First-principles data

We ran DFT-PBE on ordered Cd0.5Zn0.5S0.75Se0.25 in #156 and found that its enthalpy of formation is -0.73 eV atom⁻¹.

When K3CoF6 in #225 is calculated with AM05, the electronic density of states near the Fermi level (within about 0.2 eV) is 0.755 states/eV per atom, the spin polarisation near the Fermi level is -99.97 % and the largest on-site spin moment is 3.095 Bohr magnetons.

When Li2BiNbO6 in #148 is calculated with DFT-PBEsol, the calculated smallest direct gap is 1.518 eV.

When CoCu in P-6m2 is calculated with WC, the net spin moment is 0.79 Bohr magnetons per atom.